Simulation summary

At the r2SCAN+rVV10 level, the Ru2PtNiAl4 (110) surface (No. 123) (6.4 Å film) shows a surface energy of 2.3 J m-2.
At the OFR2 level, a neutral Sr interstitial in BaSr2Hf3O9 (P4/mmm) (30-atom cell, from the pure elements) (remark: doubtful: it includes the strain energy of another functional's geometry) shows a formation energy of 6.9 eV.